Simulation summary

r²SCAN run on YMnCo4 in P-6m2 finished: density ρ = 7.37 g cm⁻³, formation energy with respect to competing phases = 26 meV per atom, energy of cohesion = 4.49 eV per atom, D(EF) = 0.53 per eV per atom
r²SCAN run on TiSmN₂ in No. 59 finished: density ρ = 7.21 g cm⁻³, formation energy with respect to competing phases = 96 meV per atom, D(EF) = 0.43 per eV per atom